Task: estimate the AM05 result for KCu2VO4 in I-42m.
Answer: lowest optical phonon frequency at Γ (imaginary shown as negative) 43.32 cm-1